formula  case  functional  remark  transition level above valence band of amorphous La2O3 (+1/0) [eV]
interstitial H atom in the vicinity of the a-La2O3/a-SiO2 interface  4.2 Å from interface 1 in a-SiO2, bonded to 1 O for q = +1 and to 1 Si for q = -1  DFT-r2SCAN  one site in one model; a metastable level in HSE06; not converged with the cell's size; its depth differs with its charge; the same calculation in HSE06 missed its lab check  3.64